{"formula": "the reaction Al(N(CH3)2)Cl* → AlCl* + N(CH3)2* on Al/Cu-terminated θ-CuAl2(101)", "xc": "optB88-vdW//rev-vdW-DF2", "remark": "this method puts whole depositions too far uphill", "surface reaction energy ΔE, each adsorbate in its own cell [eV]": 0.29}
{"formula": "otherwise passivated Si(001)-(2×1):H surface", "case": "reaction SnH3* + H* → SnH2* + H2(g) (elimination from an adsorbed fragment; the group's H leaves with the other site's H) at the two atoms of one dimer (Si-SnH3 and Si-H), A_cell = 2.36 nm²", "xc": "HSE06-D3(BJ)//r²SCAN+rVV10", "remark": "not checked against measurements", "reaction energy to the separated products, at the best site found [eV]": 1.13}
{"formula": "amorphous phase of Zr2Al2O7", "case": "reaction Zr-O + NH3 → Zr-NH2 + H-O of one molecule with one Zr-O bond, one 2.03 Å Zr–O bond picked for a low transition state and a low product, attacked Zr bonded to 7 O, leaving O bonded to 1 Al and 2 Zr at 104° and 129° to the bond", "xc": "r²SCAN+rVV10", "remark": "this method missed its lab check on reaction energies; a learned potential made the glass; other bonds change too; the search is unsure in glasses with a metal; the attacked bond doesn't fully break", "energy of reaction from the separated gas molecule and glass, negative when energetically favored [eV]": 0.57}
{"formula": "dissociation of adsorbed CH3CH2CH3 into CH3CHCH3* and H* on Al-terminated Ni2Al3(10-11)", "xc": "r²SCAN+rVV10//rev-vdW-DF2", "remark": "not checked against measurements", "surface reaction energy ΔE, each adsorbate in its own cell [eV]": -0.47}